Computed values

We ran r2SCAN meta-GGA on zinc titanium nitride (ZnTiN₂) (Pmc2₁) and found that its mass density is 4.91 g/cc and its cohesive energy E_c is 4.99 eV atom⁻¹.
We ran r2SCAN meta-GGA on PdGeSb (P213) and found that its magnetic moment is 0.00 μB/atom.
When La₅Ni₂Ru₃ (I2₁3) is calculated with a learned potential, quasi-harmonic to first order, on a structure that the potential relaxed and DFT didn't, the MLIP-predicted c-axis CTE at room temperature is 9.7 ×10⁻⁶ K⁻¹.
When Tl₂InSb (P4/nmm) is calculated with r2SCAN meta-GGA, the magnetic moment is 0.00 μB/atom.